r2SCAN+rVV10 predicts that Eu(PF6)Br (R3m, #160) (remark: the magnetic order is undecided) has a magnetic moment per atom of 0.78 Bohr magnetons per atom. r²SCAN predicts that Hf2Nb3Co5 (R-3m, #166) has a largest local moment of 1.64 μ_B, a μ0M of 0.61 T, an absolute value of the spin polarization at EF of 59 % and an E(lowest non-FM order) − E(FM) of 32 meV per magnetic atom. r²SCAN predicts that K2NiSb2 (Cmmm) has a largest local moment of 0.33 μ_B, a μ0M of 0.00 T, an absolute value of the spin polarization at EF of 0.0 % and an E(lowest non-FM order) − E(FM) of -9 meV per magnetic atom. r²SCAN gives FeSi-type ReSi a shear elastic modulus of 99.3 GPa and a modulus of elasticity of 265 GPa.